{"compound": "NiH", "space_group": "Fm-3m", "method": "PET-OMAD-S (machine-learned potential)", "remark": "without LO-TO splitting", "maximum zone-center phonon frequency (no LO-TO splitting) [cm^-1]": 793}